First-principles data

Within PBE0-D3(BJ), gaseous Zr(OMe)4(OMe2) is found to have a shortest Zr–O bond distance between the central atom and a ligand of 1.924 angstrom, a d_max(Zr-O), center to ligand of 2.450 angstrom, an IAO charge on the central Zr of 1.61 e and a QTAIM charge on the central Zr of 2.66 e.

Within HSE06 on r2SCAN geometries, an O atom (bonded to 1 In, 2 Ga and 1 Zn; 3.84 Å from the defect) at interstitial H (charge +1; as a hydroxyl; nearest metals In at 2.7 Å, In at 2.7 Å, Ga at 2.9 Å, In at 3.6 Å and Ga at 4.0 Å) in low-density non-crystalline InGaZnO4 (mass density 5.53 g/cm³) (remark: such values missed their lab check; a learned potential made the glass) is found to have a C_Q(¹⁷O) of -3.07 MHz.